Calculated properties

CaCoS2O8 (C2/m, #12), spins parallel by HSEsol -> largest spin moment on one atom 2.745 μB
Cs2Au2HfSe4 (C222, #21) by PET-OMat-S (machine-learned potential) -> bulk modulus 22 GPa
Ga5AlAs4Sb2 (P3m1), +1.2% biaxial strain in the (0001) plane by DFT-r2SCAN -> lattice constant a 4.157 Å, lattice constant c 20.27 Å, density 5.030 g/cm³, mean distance to the nearest neighbour 2.499 Å, shortest distance from Al to its first shell of neighbours 2.514 Å, longest distance from Al to its first shell of neighbours 2.680 Å
Hf2MnCo3 (R-3m), -1.5% biaxial strain in the (0001) plane by DFT (LDA) -> calculated band gap 0.00 eV